Simulation summary

r²SCAN gives In4Ga2P5As in P3m1 (+4.5% uniaxial strain along [1-100], other dimensions held) an E_strain of 17.76 meV/atom and a uniaxial stress (tension positive) of 5.073 GPa.
GGA-PBEsol predicts that MnPtNi2N in P4/mmm (spins up-up-down) has a mean NN distance of 2.047 Å.